Simulation summary

| formula | symmetry | functional | ε2^inter(3 eV) | ε2^inter(5 eV) |
|---|---|---|---|---|
| tetragonal CaLa₄Al₅ | P4/mmm | DFT-r2SCAN | 11 | 4.3 |
| rhombohedral LaMg₂Au₂Sn₂ | R-3m | DFT-r2SCAN | 19 | 6.0 |
| tetragonal HfAs₂ | I4/mcm | DFT-r2SCAN | 17 | 16 |
| Ti2GeSi3 | C2221 | DFT-r2SCAN | 19 | 20 |